Computed values

Compound & Space group & Theory & θ$_{D}$ from elastic constants [K] \\
\hline
PdAuAgIn & I-4m2 & DFT (PBEsol) & 203.8 \\
SrLiAs & No. 194 & PBEsol+D3(BJ) & 360.6 \\
RbClF & No. 139 & PBEsol+D3(BJ) & 227.5 \\
TiSiC$_{2}$ & No. 186 & DFT (PBEsol) & 679.5 \\
VNiGa & No. 107 & DFT (PBEsol) & 456.2 \\
NbAu & No. 123 & BEEF-vdW & 280.3 \\
CdZn$_{3}$S$_{2}$Se$_{2}$ & No. 160 & hybrid DFT (HSE06) & 273.8 \\
BaSrBiF & No. 129 & PBEsol+D3 & 161.3 \\
ordered Mg$_{0.6}$Zn$_{0.4}$O & No. 12 & DFT (PBEsol) & 695.4 \\
Mg$_{2}$Hg$_{2}$ZnS$_{5}$ & No. 8 & DFT (PBEsol) & 233.4 \\
Sc2SbS & R3m & DFT (PBEsol) & 359.9 \\
Ta$_{2}$PdSi$_{2}$ & No. 71 & DFT (PBEsol) & 422.7 \\
AgLi$_{2}$AsS$_{4}$ & No. 121 & DFT (PBEsol) & 249.6 \\
AlGaV$_{2}$O$_{8}$ & No. 12 & PET-OMAD-S (machine-learned potential) & 585.8 \\
Cu$_{3}$NbSe$_{2}$Te$_{2}$ & No. 35 & DFT (PBEsol) & 231.0 \\
BaSrZrPdO6 & F-43m & DFT (PBEsol) & 533.2 \\
Ba$_{3}$InO$_{5}$ & No. 140 & DFT (PBEsol) & 271.2 \\
MgLaAuP$_{2}$ & No. 156 & DFT-LDA & 306.0 \\
VRh$_{2}$Pt & No. 40 & DFT (PBEsol) & 431.1 \\
BaCaAg$_{2}$Te$_{2}$F$_{2}$ & No. 99 & DFT (PBEsol) & 213.3 \\
Cs2SnCl2I2 & I4/mmm & DFT-LDA & 120.9 \\
YScV$_{2}$O$_{8}$ & No. 82 & PET-OMat-S (machine-learned potential) & 509.1 \\
RbK2AgO2 & I4/mmm & DFT (PBEsol) & 211.5 \\
Ba$_{4}$SbCl$_{5}$ & No. 71 & DFT (PBEsol) & 176.1 \\